Computed values

According to PBEsol ΔSCF on r2SCAN+rVV10 geometries, an I atom (in I3Ti; bonded to Ti, and to 3 W of the surface; one of 2 alike) of reacted TiI4 (split into I3Ti (on W) and I (on W)) on uncovered (110) face of tungsten (surface coverage 0.88 nm⁻²) (remark: not checked against measurements; other products may be lower) has a core-level I 3d5/2 binding-energy shift (relative to I bonded to Ti in gaseous titanium tetraiodide, after adding the adsorbate-free surface's work function) of -0.79 eV.

According to r2SCAN+rVV10, a near-interface Si dangling bond with three O back-bonds at SiO2/Si-strained Si0.75Ge0.25(110) (4.3 Å into the amorphous SiO2 from interface 2, total charge 0, reaction: Si-H + H′2 → Si-H′ + HH′) (remark: one path at one site in one model; the same calculation in HSE06 missed its lab check) has an energy of the initial state relative to the neutral passivated site alone and H2 in the gas of 0.02 eV, an energy of the transition state relative to the neutral passivated site alone and H2 in the gas of 2.51 eV and an energy of the final state relative to the neutral passivated site alone and H2 in the gas of 0.11 eV.